First-principles data

Si, complex of zinc on a lattice site and a fluorine interstitial defect, charge +1, spin 1, about Cs symmetry, nucleus: Si with 3 Si at 2.32 to 2.34 Å and 1 Zn at 2.42 Å, 4.2 Å from the atom with the most spin, mean of 2 alike by hybrid DFT (HSE06) (remark: the ground state is unsure; not fully relaxed; sensitive to the k-mesh) => local spin population from Voronoi analysis 0.242 electrons, spin-up minus spin-down s occupation in the atom's PAW sphere 0.007 electrons, p-projected spin magnetization within the atom's PAW sphere 0.102 electrons, atomic d spin population ρ_d (PAW sphere) 0.003 electrons